Simulation summary

- zinc-blende Ge₀.₅Si₀.₅, La substitutional on Si, at the chemical-potential limit giving the lowest formation energy, Δμ(La) = -2.26 eV, Δμ(Si) = 0 eV (elemental references): r2SCAN with HSE06 band edges (remark: not converged with the cell's size; not checked against measurements) ΔEf(q = +1) with the Fermi energy at the VBM 3.77 eV, ΔEf(q = 0) with the Fermi energy at the VBM 4.23 eV, ΔEf(q = -1) with the Fermi energy at the VBM 4.83 eV, E_form (EF at midgap) 4.23 eV
- B1-phase Ga₀.₇₅Sc₀.₂₅N with Gd occupying 16.7% of cation sites, zero stress, one Ga₂₈Sc₁₂Gd₈N₄₈ special quasirandom structure (SQS): DFT (PBEsol) (remark: not checked against measurements) lattice parameter a 4.480 Å
- MoH(CO)₂(ads) → Mo(CO)₂(ads) + H(ads) on the Mo(110) surface: non-spin-polarized r2SCAN+rVV10//rev-vdW-DF2 (remark: the same calculation in rev-vdW-DF2 missed its lab check; these minima needn't be the lowest) ΔE‡_fwd relative to the local minimum adjoining the TS on the reactant side 0.176 eV, activation energy for the back reaction from the local minimum just after the saddle point 0.237 eV
- fluorine incorporated in place of oxygen in an amorphous In-Zn-O network (In-to-Zn ratio of 1 to 5), on a fourfold-coordinated O site with Zn (1.90, 1.91, 1.92 Å) and In (2.30 Å) neighbors in the pristine host: HSE06 (relaxed in HSE06) (remark: a learned potential made the glass; not checked against measurements; one site in one model; may include the glass's own relaxation; the ion has left its site, so it's more like an interstitial near a neutral vacancy) charge-state transition level (+1/−1) under the CBM -0.47 eV